First-principles data

Q: What does r2SCAN+D3(BJ)-ATM+SOC give for monoclinic silver tetrachloroaurate (C2/c, no. 15) (ε$_{biax}$ = -1% in the (001) plane)?
A: The calculated E$_g$ (direct) is 0.815 eV.